Simulation summary

Calculations on trigonal ScGe2SbTe5 in P3m1 (+1.6% axial strain along [1-100] at fixed cross-section) with DFT-HSE06 yield a calculated electronic band gap of 0.61 eV.
With rVV10, we obtain for AuInSeTe in R3m (+0.8% uniaxial strain along [0001]) a calculated electronic band gap of 0.00 eV.
Calculations on tetragonal AlGa3 in I4/mmm (under 16 GPa) with DFT-PBEsol yield a calculated electronic band gap of 0.00 eV.
With HSE06@PBE, we obtain for GeBr4 in P21/c (+1.5% biaxial strain in the (001) plane) a calculated electronic band gap of 4.18 eV.